First-principles data

## SnLa2S4 [Cc, monoclinic]
HSE06 with spin-orbit coupling results
offset of the lowest direct bandgap above the fundamental bandgap (HSE06 hybrid functional with spin–orbit interaction): 0.22 eV
Eg(HSE06) − Eg(HSE06+SOC): 0.02 eV

## ScTlTe2 [P6_3/mmc, hexagonal]
HSE06 with spin-orbit coupling results
offset of the lowest direct bandgap above the fundamental bandgap (HSE06 hybrid functional with spin–orbit interaction): 1.11 eV
Eg(HSE06) − Eg(HSE06+SOC): 0.35 eV

## Cs2TeBr6 [P-3m1]
HSE06 with spin-orbit coupling results
offset of the lowest direct bandgap above the fundamental bandgap (HSE06 hybrid functional with spin–orbit interaction): 0.32 eV
Eg(HSE06) − Eg(HSE06+SOC): 0.13 eV

## Be4KAs3 [P4/mmm, tetragonal]
HSE06 with spin-orbit coupling results
offset of the lowest direct bandgap above the fundamental bandgap (HSE06 hybrid functional with spin–orbit interaction): 0.51 eV
Eg(HSE06) − Eg(HSE06+SOC): 0.12 eV